First-principles data

## FeB-type NdPt (102) surface
r2SCAN meta-GGA results
surface energy: 1.1 J/m2

## Sc2CoAl4Ge2 in I4/mmm, No. 139
r2SCAN meta-GGA results
bulk modulus: 105 GPa

## Cu3Au-type TiPt3
r2SCAN meta-GGA results
density: 17.44 g/cm³
energy above competing phases: -63 meV/atom
cohesive energy: 6.35 eV/atom
states at Fermi level: 0.25 per eV per atom

## cubic barium zirconium oxide (100) surface
the study of adsorption in HSE06+D4 (starting from r2SCAN's structures) results
adsorption energy of F by HSE06+D4: -0.201 eV